First-principles data

[rev-vdW-DF2//r2SCAN+rVV10] Si(100)(2×1)-H, one H atop each dimer atom, etch step (*Ge)(*Si)(*SiH)SiF + HF(g) → (*Ge)(*SiH)SiF2 + *SiH (HF breaking the Si-Si back bond; Ge in place of one of the site's Si neighbours), 1.18 nm² cell (remark: r2SCAN+rVV10 missed its lab check on barriers): activation barrier relative to the adsorbed state = 1.52 eV, transition-state energy relative to the separated reactants = 1.18 eV, Ea,rev = 1.96 eV
[RPBE//r2SCAN+rVV10] alpha-cristobalite SiO2 (101) surface, single silanol coverage 4.9 /nm², reaction O-WCl4* + GeH4 → O-WHCl3* + GeH3Cl (ligand swap with a co-reactant; following O-H* + WCl5 → O-WCl4* + HCl; the grafted W is bonded to one O and one OH of the surface), 1.63 nm² cell (remark: not checked against measurements): activation barrier relative to the adsorbed state = 0.79 eV, transition-state energy relative to the separated reactants = 0.78 eV, reverse activation energy from the adsorbed products = 0.52 eV